{"formula": "diamond cubic silicon", "case": "Ta_Si defect, charge 0, spin 1/2, about D2d symmetry, nucleus: Si with 4 Si at 2.36 Å, 8.04 Å from the atom with the most spin, mean of 8 alike", "xc": "r2SCAN on HSE06 geometries", "remark": "the isotropic part lacks core polarization", "²⁹Si a_iso [MHz]": -1.77, "²⁹Si dipolar hyperfine coupling T (A∥ = a_iso + 2T) [MHz]": -0.08}
{"formula": "3C-silicon carbide", "case": "V_C-N_C complex, 3C polytype, charge 0, spin 1/2, about Cs symmetry, nucleus: Si with 4 C at 1.88 to 1.89 Å, 3.06 Å from the atom with the most spin, mean of 2 alike", "xc": "HSE06", "remark": "the isotropic part lacks core polarization", "²⁹Si a_iso [MHz]": -16.8, "²⁹Si dipolar hyperfine coupling T (A∥ = a_iso + 2T) [MHz]": -2.35}
{"formula": "beta-silicon nitride", "case": "Zn_Si defect, charge 0, spin 1, about Cs symmetry, nucleus: Si with 4 N at 1.66 to 1.76 Å, 3.52 Å from the atom with the most spin, mean of 2 alike", "xc": "HSE06", "remark": "the isotropic part lacks core polarization", "²⁹Si a_iso [MHz]": 3.02, "²⁹Si dipolar hyperfine coupling T (A∥ = a_iso + 2T) [MHz]": -0.21}
{"formula": "low quartz (silica)", "case": "Mg_Si-B_Si complex, charge -2, spin 1/2, about C1 symmetry, nucleus: Si with 4 O at 1.59 to 1.62 Å, 3.48 Å from the atom with the most spin", "xc": "PBEsol on HSE06 geometries", "remark": "the isotropic part lacks core polarization", "²⁹Si a_iso [MHz]": 3.83, "²⁹Si dipolar hyperfine coupling T (A∥ = a_iso + 2T) [MHz]": -0.49}
{"formula": "hafnium silicate (HfSiO4)", "sg": "I4_1/amd", "case": "H_i-V_O complex, charge -2, spin 1/2, about C1 symmetry, nucleus: Si with 3 O at 1.70 to 1.72 Å, 2.7 Å from the atom with the most spin", "xc": "DD-PBE0 on HSE06 geometries", "remark": "the isotropic part lacks core polarization", "²⁹Si a_iso [MHz]": 52.5, "²⁹Si dipolar hyperfine coupling T (A∥ = a_iso + 2T) [MHz]": -6.71}
{"formula": "Si2N2O", "sg": "Cmc21", "case": "C on N's site next to a vacancy of O, charge +2, spin 1/2, about C1 symmetry, nucleus: Si with 1 O at 1.62 Å, 2 N at 1.72 Å and 1 C at 1.81 Å, 1.81 Å from the atom with the most spin", "xc": "r2SCAN on HSE06 geometries", "remark": "the isotropic part lacks core polarization", "²⁹Si a_iso [MHz]": 36.6, "²⁹Si dipolar hyperfine coupling T (A∥ = a_iso + 2T) [MHz]": -0.97}